Simulation summary

We ran SG4 on the Y2Rh3Si (10-10) surface (P6_3/mmc) (14.2 Å thin film) and found that its work function φ is 3.11 eV.

When the Au6Sn3Bi (100) surface (Cmc2_1) (9.3 Å thin film) is calculated with HISS, the work function φ is 4.30 eV.

We ran r2SCAN meta-GGA on the LaPdNiGe2 (100) surface (P4/nmm) (4.2 Å thin film) and found that its work function φ is 3.88 eV.

We ran DFT (PBEsol) on the La5PSe4 (001) surface (I4/mmm) (15.0 Å thin film) and found that its work function φ is 2.41 eV.

We ran r2SCAN meta-GGA on the NbMn2 (10-10) surface (P6_3/mmc) (12.4 Å thin film) and found that its work function φ is 4.16 eV.

When a thin (100)-oriented layer of CaPdNiP2 (about 8 Å thick, with lanthanum in place of the outermost calcium) is calculated with r2SCAN meta-GGA, the work function φ is 3.51 eV.

We ran HISS on the MgLaCuZn (110) surface (F-43m) (12.2 Å thin film) and found that its work function φ is 2.97 eV.

We ran DFT (PBEsol) on a thin (010)-oriented layer of Au5Cu (~8 Å slab cut parallel to {11-20} of the hexagonal parent structure, with Ag occupying the outermost Au sites) and found that its work function φ is 4.39 eV.

We ran DFT (PBEsol) on the Nb2MoGa2 (100) surface (P4/mbm) (13.5 Å thin film) and found that its work function φ is 4.32 eV.

When the CuNiO2 (100) surface (C2/m) (4.8 Å thin film) is calculated with DFT (PBEsol), the work function φ is 4.97 eV.

When the Mg2CuNiGe2 (010) surface (Ibam) (6.2 Å thin film) is calculated with r2SCAN meta-GGA, the work function φ is 3.61 eV.

We ran DFT-LDA on a thin (100)-oriented layer of HfNb2Si2 (film thickness ~10 Å, plane indexed on the ordered lattice, Ta replacing the outermost Nb atoms) and found that its work function φ is 4.57 eV.

When a freestanding sheet of NiNb2S6 (C2/m) (2 layers thick) is calculated with HSE06 hybrid DFT, the work function φ is 5.84 eV.

When the TiV3 (001) surface (Cmcm) (6.3 Å thin film) is calculated with r2SCAN meta-GGA, the work function φ is 4.72 eV.

When the Sr2Ag3In6 (10-10) surface (P-62m) (7.3 Å thin film) is calculated with HSE06 hybrid DFT, the work function φ is 3.31 eV.

When the (001) surface of ZrCo4Ge6 (I-42m) (8.5 Å film) is calculated with r2SCAN+rVV10, the work function φ is 5.10 eV.

We ran WC on the Mg2Rh3Ge2 (10-11) surface (R-3m) (3.6 Å thin film) and found that its work function φ is 3.50 eV.

We ran HSE06 hybrid DFT on the MgZr2In (100) surface (I4/mmm) (8.7 Å thin film) and found that its work function φ is 3.83 eV.

When the (110) surface of Ti5WCo4 (P4/mmm) (6.4 Å film) is calculated with HSE06 hybrid DFT, the work function φ is 4.46 eV.

We ran BEEF-vdW on the Mg3Zn2Sn (110) surface (P4/mmm) (11.7 Å thin film) and found that its work function φ is 4.07 eV.

We ran DFT-LDA on the Pb8Te (001) surface (I4/mmm) (10.0 Å thin film) and found that its work function φ is 4.15 eV.

We ran r2SCAN meta-GGA on the Co5Te6 (10-11) surface (R-3) (16.2 Å thin film) and found that its work function φ is 4.65 eV.

When the Pd2Al (110) surface (I4/mmm) (14.5 Å thin film) is calculated with r2SCAN+rVV10, the work function φ is 4.80 eV.

When the TaNb4CN4 (110) surface (I4mm) (4.4 Å thin film) is calculated with HSEsol (remark: doubtful: the k-mesh, or the interpolation on it, may be too coarse), the work function φ is 2.91 eV.

We ran rMS-RPBEl on a freestanding sheet of FeNiSe4 (C2/m) (1 monolayer) and found that its work function φ is 5.11 eV.

When a thin (10-11)-oriented layer of AgCu2Sn4 (film thickness ~7 Å, plane indexed on the ordered lattice, Bi replacing the outermost Sn atoms) is calculated with r2SCAN meta-GGA, the work function φ is 4.25 eV.

When the Ti2CoGa3 (10-10) surface (P6_3/mmc) (8.7 Å thin film) is calculated with HISS (remark: doubtful), the work function φ is 4.03 eV.

We ran mBEEF on the YFeAl4 (001) surface (Pmma) (20.0 Å thin film) and found that its work function φ is 3.73 eV.

When Sb replacing Te in a sheet of TaWS3Te (on 1 of 6 sublattice sites) is calculated with HSE06 hybrid DFT (remark: doubtful), the work function φ is 5.90 eV.

When the Nb5In (110) surface (P4/mmm) (7.2 Å thin film) is calculated with HSEsol+SOC, the work function φ is 4.70 eV.

We ran HISS on the SrRh2As2 (101) surface (I4/mmm) (11.4 Å thin film) and found that its work function φ is 4.41 eV.

When a neutral vacant Lu site in a sheet of LuH2Br (32 atoms/cell) is calculated with HSE06 hybrid DFT (remark: doubtful), the work function φ is 7.07 eV.